DFT results

Lu2MgGe2 (P4/mbm, tetragonal), r2SCAN lattice parameters and atomic positions by LAK + Boltzmann transport with a constant mean free path (remark: the same calculation in r2SCAN missed its lab check) => apparent carrier density from the size of the mean Hall coefficient at 295 K 1.76 ×10²² cm⁻³, Hall mobility at 295 K per nm of mean free path 1.11 cm²/(V s)
Ta3Be2 (P4/mbm, tetragonal), r2SCAN lattice parameters and atomic positions by HSE06 + Boltzmann transport with a constant mean free path (remark: the same calculation in r2SCAN missed its lab check) => apparent carrier density from the size of the mean Hall coefficient at 295 K 4.93 ×10²² cm⁻³, Hall mobility at 295 K per nm of mean free path 1.32 cm²/(V s)
Ti2Ni-type Hf2Rh, r2SCAN lattice parameters and atomic positions by LAK + Boltzmann transport with a constant mean free path (remark: the same calculation in r2SCAN missed its lab check; the mean Hall coefficient's sign depends on the scattering that is assumed; may not be converged) => apparent carrier density from the size of the mean Hall coefficient at 295 K 27.6 ×10²² cm⁻³, Hall mobility at 295 K per nm of mean free path 0.101 cm²/(V s)
LuHCl (R-3m, rhombohedral), r2SCAN lattice parameters and atomic positions by r2SCAN + Boltzmann transport with a constant mean free path (remark: this method missed its lab check; without dispersion, so weakly bound layers or chains may lie too far apart; so anisotropic that a polycrystal's value can lie far from the mean; numerically unsure, as it hardly conducts in one direction) => apparent carrier density from the size of the mean Hall coefficient at 295 K 0.101 ×10²² cm⁻³
TlMo6Se8 (R-3), r2SCAN structure by LAK + Boltzmann transport with a constant mean free path (remark: the same calculation in r2SCAN missed its lab check) => apparent carrier density from the size of the mean Hall coefficient at 295 K 0.983 ×10²² cm⁻³, Hall mobility at 295 K per nm of mean free path 1.25 cm²/(V s)
V2P (Pnma, orthorhombic), after r2SCAN structural relaxation, unit cell with b < a < c by r2SCAN + Boltzmann transport with a constant mean free path (remark: this method missed its lab check; the bands' parts of the mean Hall coefficient nearly cancel, so unequal scattering could change even its sign) => apparent carrier density from the size of the mean Hall coefficient at 295 K 5.35 ×10²² cm⁻³, Hall mobility at 295 K per nm of mean free path 0.950 cm²/(V s)
LuNiGe3 (Cmmm, orthorhombic), at the r2SCAN equilibrium geometry, lattice constants ordered c < a < b by r2SCAN + Boltzmann transport with a constant mean free path (remark: this method missed its lab check; the bands' parts of the mean Hall coefficient nearly cancel, so unequal scattering could change even its sign; so anisotropic that a polycrystal's value can lie far from the mean) => apparent carrier density from the size of the mean Hall coefficient at 295 K 12.5 ×10²² cm⁻³, Hall mobility at 295 K per nm of mean free path 0.243 cm²/(V s)
Ti3AlC2 (P6_3/mmc, hexagonal), r2SCAN lattice parameters and atomic positions by LAK + Boltzmann transport with a constant mean free path (remark: the same calculation in r2SCAN missed its lab check; so anisotropic that a polycrystal's value can lie far from the mean) => apparent carrier density from the size of the mean Hall coefficient at 295 K 2.18 ×10²² cm⁻³, Hall mobility at 295 K per nm of mean free path 1.41 cm²/(V s)